At the r²SCAN+rVV10 level, BaLaAs$_{2}$Se$_{6}$ (P2$_{1}$/c) shows a mean Ba Bader volume of 26.5 Å^3, a mean La Bader volume of 21.1 Å^3, a mean As Bader volume of 20.9 Å^3 and a mean Se Bader volume of 30.6 Å^3.
At the r²SCAN+U level, CaMn$_{2}$ZrO$_{6}$ (R3) shows a mean Ca Bader volume of 11.6 Å^3, a mean Mn Bader volume of 8.1 Å^3, a mean Zr Bader volume of 10.6 Å^3 and a mean O Bader volume of 13.0 Å^3.
At the r2SCAN meta-GGA level, LaMgPd$_{2}$ (Pmmn) shows a mean La Bader volume of 23.1 Å^3, a mean Mg Bader volume of 7.4 Å^3 and a mean Pd Bader volume of 28.5 Å^3.
At the r²SCAN+rVV10 level, WMo$_{2}$Te$_{2}$Se$_{4}$ (P3m1) shows a mean W Bader volume of 16.0 Å^3, a mean Mo Bader volume of 14.2 Å^3, a mean Te Bader volume of 29.6 Å^3 and a mean Se Bader volume of 25.6 Å^3.
According to r²SCAN+rVV10, C$_{4}$H$_{14}$N$_{2}$O$_{7}$S$_{2}$Zn (P$\bar{1}$) has a mean N Bader volume of 10.0 Å^3, a mean H Bader volume of 4.2 Å^3, a mean Zn Bader volume of 10.6 Å^3, a mean C Bader volume of 8.0 Å^3, a mean O Bader volume of 15.7 Å^3 and a mean S Bader volume of 13.6 Å^3.
At the r2SCAN meta-GGA level, Y2NiAl3 (P63/mmc) shows a mean Y Bader volume of 16.4 Å^3, a mean Ni Bader volume of 22.1 Å^3 and a mean Al Bader volume of 19.2 Å^3.
At the r2SCAN meta-GGA level, La$_{2}$MnNi$_{4}$Ge$_{3}$ (P$\bar{4}$m2) shows a mean La Bader volume of 20.6 Å^3, a mean Mn Bader volume of 13.7 Å^3, a mean Ni Bader volume of 15.2 Å^3 and a mean Ge Bader volume of 18.4 Å^3.
According to r2SCAN meta-GGA, La3MgIr (P-1) has a mean La Bader volume of 29.8 Å^3, a mean Mg Bader volume of 35.6 Å^3 and a mean Ir Bader volume of 31.6 Å^3.
At the r2SCAN meta-GGA level, HfRuGa (P$\bar{6}$2m) shows a mean Hf Bader volume of 13.4 Å^3, a mean Ru Bader volume of 19.7 Å^3 and a mean Ga Bader volume of 15.2 Å^3.
According to r²SCAN+U, BaNp$_{6}$F$_{25}$ (R$\bar{3}$m) has a mean Ba Bader volume of 27.1 Å^3, a mean Np Bader volume of 15.0 Å^3 and a mean F Bader volume of 13.4 Å^3.
At the r2SCAN meta-GGA level, Ni5Cu2Zn4 (P-1) shows a mean Ni Bader volume of 11.7 Å^3, a mean Cu Bader volume of 11.3 Å^3 and a mean Zn Bader volume of 11.3 Å^3.
At the r2SCAN meta-GGA level, Ca2Ga2Si (C2/m) shows a mean Ca Bader volume of 15.1 Å^3, a mean Ga Bader volume of 28.8 Å^3 and a mean Si Bader volume of 28.2 Å^3.
According to r2SCAN meta-GGA, SrIn3 (Cmcm) has a mean Sr Bader volume of 21.4 Å^3 and a mean In Bader volume of 31.5 Å^3.
According to r2SCAN meta-GGA, Y$_{2}$Co$_{2}$Ga (Cmmm) has a mean Y Bader volume of 16.1 Å^3, a mean Co Bader volume of 18.8 Å^3 and a mean Ga Bader volume of 27.9 Å^3.
According to r²SCAN+rVV10, Ti$_{3}$CTe$_{3}$ (P2$_{1}$/m) has a mean Ti Bader volume of 10.3 Å^3, a mean C Bader volume of 15.2 Å^3 and a mean Te Bader volume of 32.3 Å^3.
At the r2SCAN meta-GGA level, ordered LaPt$_{2}$In$_{0.5}$Al$_{1.5}$ (P$\bar{4}$m2) shows a mean La Bader volume of 21.4 Å^3, a mean Pt Bader volume of 29.5 Å^3, a mean In Bader volume of 18.5 Å^3 and a mean Al Bader volume of 7.8 Å^3.